Simulation summary

| Crystal | Case | Functional | Remark | Result |
|---|---|---|---|---|
| metathesis reaction MoO₂Cl₂ + AlH(CH₃)₂ → MoH(O)₂Cl + Al(CH₃)₂Cl in the gas phase | - | ωB97X-D3(BJ) | - | r(Mo–H) for the bond formed in the first product 1.70 Å; Mayer's bond order for the new molybdenum-hydrogen bond in the first-listed product 0.93; Hirshfeld charge of Mo in the first product 0.86 e; Al–Cl internuclear separation for the new bond in the second-listed product 2.11 Å; Mayer bond index for the Al-Cl bond formed in the second product 1.14; charge on the aluminum centre in the second product by Hirshfeld partitioning 0.58 e |
| metathesis reaction MoI₄ + BH₃ → MoHI₃ + BH₂I in the gas phase | - | ωB97X-D3(BJ) | - | r(Mo–H) for the bond formed in the first product 1.65 Å; Mayer's bond order for the new molybdenum-hydrogen bond in the first-listed product 0.97; Hirshfeld charge of Mo in the first product 0.36 e; B–I internuclear separation for the new bond in the second-listed product 2.10 Å; Mayer bond index for the B-I bond formed in the second product 1.36; charge on the boron centre in the second product by Hirshfeld partitioning 0.12 e |
| metathesis reaction MoF₆ + AlH(CH₃)₂ → MoHF₅ + Al(CH₃)₂F in the gas phase | - | ωB97X-D3(BJ) | - | r(Mo–H) for the bond formed in the first product 1.65 Å; Mayer's bond order for the new molybdenum-hydrogen bond in the first-listed product 0.92; Hirshfeld charge of Mo in the first product 1.06 e; Al–F internuclear separation for the new bond in the second-listed product 1.67 Å; Mayer bond index for the Al-F bond formed in the second product 1.06; charge on the aluminum centre in the second product by Hirshfeld partitioning 0.65 e |
| the gas-phase ligand exchange MoCp(CO)2(NO) + AlH3 → MoH(CO)2(NO) + AlH2Cp | - | ωB97X-D3(BJ) | - | r(Mo–H) for the bond formed in the first product 1.79 Å; Mayer's bond order for the new molybdenum-hydrogen bond in the first-listed product 0.90; Hirshfeld charge of Mo in the first product 0.47 e; Al–C internuclear separation for the new bond in the second-listed product 2.23 Å; Mayer bond index for the Al-C bond formed in the second product 1.88; charge on the aluminum centre in the second product by Hirshfeld partitioning 0.40 e |
| gaseous MoH(CO)⁻ | quintet, anion of: carbonylhydridomolybdenum | ωB97X-D3(BJ) | a ground state's spin is unsure | r(Mo-H) 1.921 Å; r(Mo-C) 1.988 Å; angle subtended at Mo by C and H 179 ° |
| gas-phase ligand exchange MoH2Cp2 + SiH2I2 → MoHCp2I + SiH3I | - | ωB97X-D3(BJ) | - | Mo–H bond distance (reacting bond, first reactant) 1.67 Å; Mo–H Mayer bond order in the first reactant (reacting bond) 0.84; Mo Hirshfeld charge (first reactant) 0.35 e; length of the reacting Si–I bond in the second reactant 2.41 Å; Mayer bond order of the reacting Si-I bond in the second reactant 1.18; Hirshfeld atomic charge q(Si) in the second reactant 0.24 e |
| gas-phase reaction MoH2Cp2 + cyclo[OSiH2OSiH2OSiH2OSiH2] → MoH(OSiH2OSiH2OSiH2OSiH3)Cp2 | second reactant: a molecular model of a siloxane ring of four Si; surface modeled: silica | ωB97X-D3(BJ) | - | Mo···H separation in the product after cleavage of this bond 4.06 Å; product Mayer bond order for the broken molybdenum–hydrogen bond 0.00; newly formed Mo–O bond distance in the product 2.08 Å; Mayer bond order of the new Mo-O bond in the product 0.58; newly formed Si–H bond distance in the product 1.49 Å; Mayer bond order of the new Si-H bond in the product 0.94 |
| gaseous MoHF4 | name: tetrafluorohydridomolybdenum | ωB97X-D3(BJ) | - | r(Mo-H) 1.650 Å; minimum Mo–F distance between central atom and ligand 1.798 Å; maximum Mo–F distance (central atom to ligand) 1.873 Å; narrowest F–Mo–F angle 90 °; ∠(F–Mo–F)_max 177 °; F-Mo-H bond angle (min.) 88 ° |
| reactant complex of the gas-phase reaction MoH2Cp2 + SiH3OSiOSiH3 → MoH(SiH(OSiH3)2)Cp2 | singlet; second reactant: a molecular model of a twofold Si, which is a silylene; surface modeled: silica | ωB97X-D3(BJ) | - | r_Mo–H (bond cleaved in the reaction) 1.69 Å; MBO(Mo–H) for the bond broken during the reaction 0.69; d(Mo–Si) for the bond formed by the reaction 3.29 Å; Mayer bond order (MBO) of the Mo–Si bond created during the reaction 0.26; d(Si–H) for the bond formed by the reaction 2.05 Å; Mayer bond order (MBO) of the Si–H bond created during the reaction 0.18 |
| gaseous MoHF2⁻ | quintet, anion of: difluorohydridomolybdenum | ωB97X-D3(BJ) | - | r(Mo-H) 1.750 Å; Mo–F distance (center to ligand) 2.031 Å; F–Mo–F interatomic angle 149 °; F-Mo-H bond angle (min.) 95 °; largest F–Mo–H bond angle 116 ° |
| the gas-phase ligand exchange MoH2Cp2 + Al(C2H5)3 → MoH(C2H5)Cp2 + AlH(C2H5)2 | - | ωB97X-D3(BJ) | - | Mo–H bond distance (reacting bond, first reactant) 1.67 Å; Mo–H Mayer bond order in the first reactant (reacting bond) 0.84; Mo Hirshfeld charge (first reactant) 0.35 e; length of the reacting Al–C bond in the second reactant 1.96 Å; Mayer bond order of the reacting Al-C bond in the second reactant 1.03; Hirshfeld atomic charge q(Al) in the second reactant 0.57 e |
| gaseous MoH2⁻ | sextet, anion of: molybdenum dihydride | ωB97X-D3(BJ) | - | Mo–H distance (center to ligand) 1.902 Å; H–Mo–H interatomic angle 180 ° |
| transition state of the gas-phase reaction MoH2Cp2 + SiF(OSiH3)3 → MoHCp2F + SiH(OSiH3)3 | singlet path; second reactant: a molecular model of a fluoride; surface modeled: silica | ωB97X-D3(BJ) | - | Mo-H distance (breaking bond) 2.33 Å; Mayer bond order (MBO) of the Mo–H bond being broken 0.23; Si-F distance (breaking bond) 1.79 Å; Mayer bond order (MBO) of the Si–F bond being broken 0.65; r_Mo–F (forming bond) 2.51 Å; Mayer's bond order for the nascent molybdenum-fluorine bond 0.20 |